Simulation summary

HSE06 hybrid DFT gives PbMg₂N₂ (space group P3̄m1, #164) (using the CaMg₂N₂ cell parameters) (remark: doubtful: the step to a band edge, which was taken from another method's bands, may not hold here) a calculated E_gap of 0.56 eV.

DFT (PBEsol) gives PbCdGeS₄ (space group I4̄, #82) an a-axis lattice constant of 6.554 Å, a c-axis lattice parameter of 8.858 Å, a crystal density of 4.543 g/cm^3, a mean nearest-neighbor separation of 2.358 Å, a minimum first-shell coordination distance d_min of Cd of 2.517 Å and a largest Cd–ligand distance in the first coordination shell of 2.517 Å.

PET-OMat-S (machine-learned potential) predicts that Hf3ZrNb2N6 (space group P3m1) (+2.4% biaxial strain in the (0001) plane, other dimensions held) has a strain-induced change in total energy of 22.55 meV atom⁻¹ and a mean in-plane normal stress in the tension-positive convention of 12.49 GPa.

PET-MAD-S 1.6 (machine-learned potential) gives BiGaSe₂Te (space group R3m, #160) (remark: doubtful: it includes the strain energy of another functional's geometry) a ΔHf of -0.36 eV per atom.

PBEsol+D3(BJ) gives ordered MgS₀.₅Se₀.₅ (space group R3̄m, #166) (-1.2% biaxial strain parallel to (112̄0)) a calculated E_gap of 1.95 eV.

PBE+U predicts that Ca₃V₂O₇ (space group Cmc2₁, #36) has a ΔHf of -3.01 eV per atom.

PBE+D3(BJ) predicts that AlB₇N₈ (space group Pmm2, #25) has a calculated E_gap of 2.04 eV.

PBEsol+U predicts that TiSiO4 (space group Cmmm) has an average volume per atom of 9.1 Å3/atom.